According to r²SCAN, Ga3La3Th4 (space group P21/m) (remark: the magnetic order is undecided) has a net spin moment of 0.11 μB/atom.

At the r²SCAN level, Ba2Cl4K2S (space group I4/mmm) shows a net spin moment of 0.00 μB/atom.

At the r²SCAN level, CaCoInSiV4 (space group Pmma) (spin polarisation off) shows a mass density of 5.63 g cm⁻³, a cohesive energy per atom of 4.44 eV per atom and a density of states at the Fermi energy of 0.81 per eV per atom.

At the r²SCAN level, Co2O6Sb (space group P-31m) shows a bulk modulus B of 251 GPa.

At the r²SCAN level, ordered Sn0.25Si0.75 (space group Cmmm) shows a net spin moment of 0.00 μB/atom.

At the r2SCAN+rVV10 level, Al2H2Mn3O12Si (space group P2/m) shows a maximum local magnetic moment of 2.37 μB, a saturation magnetisation μ_0M_s of 0.00 T and an energy gain of the FM state over the most stable alternative spin configuration of -41.5 meV per magnetic atom.

According to r²SCAN, a (1-10)-oriented surface of Ca4Ge5O24Sr4Ti3 (space group P1) has a surface energy per unit area of 1.30 J/m^2.

At the r2SCAN+U level, F7SeV3 (space group C2/c) shows a volume of 14.9 A^3/atom.

According to r²SCAN, N2OSc2V (space group P-3m1) has a volume of 10.6 A^3/atom.

At the a learned potential, Reuss's bound at 300 K, on a structure that the potential relaxed and DFT didn't level, HfZr3O (space group P1) shows a Reuss bulk modulus at 300 K from a machine-learning interatomic potential of 130.2 GPa.

At the r²SCAN level, Cr5Ge (space group Cmmm) shows a volume of 13.5 A^3/atom.

According to r2SCAN+U, AlMo5O9 (space group P-3) has a shear modulus of 73 GPa and a Young's modulus of 195 GPa.